Computed values

| formula | space group | system | method | remark | result |
|---|---|---|---|---|---|
| Ni₉Cd₃CN₂ | P3̄m1 | - | SevenNet-0 (machine-learned potential) | - | Hill shear modulus 46.73 GPa; isotropic Young's modulus in the Voigt–Reuss–Hill (VRH) scheme 129.7 GPa; single-crystal elastic constant C11 251.6 GPa; single-crystal elastic constant C12 158.8 GPa; single-crystal elastic constant C13 166.5 GPa; single-crystal elastic constant C33 244.2 GPa |
| CH₃Br | Cmc2₁ | - | PBEsol+D3(BJ) | doubtful | harmonic average of the effective mass of holes over crystal directions 2.198 m_e |
| Ag₃GeF₇ | R3m | - | DFT-PBEsol | - | electron effective mass m* 0.43 m_e |
| Y₂PtZnO₆ | R3̄ | - | MACE-MPA-0 (machine-learned potential) | without LO-TO splitting | highest Γ-point phonon frequency 608 1/cm |
| BaHgGe | P6₃/mmc | - | DFT-HSE06 | doubtful | N(E) within ~0.2 eV of E_F 0.040 states/eV per atom |
| BeAs₂ | C2/c | 4 GPa | revTPSS | doubtful | electron effective mass m* 0.17 m_e |
| Ca₂Ag₈BiSb | P4̄m2 | +2.25% shear deformation between [100] and [001] | DFT-HSE06 | - | calculated band-gap energy 0.00 eV |
| RbMg4As3 | P4/mmm | - | DFT-HSE06 | - | calculated band-gap energy 1.72 eV |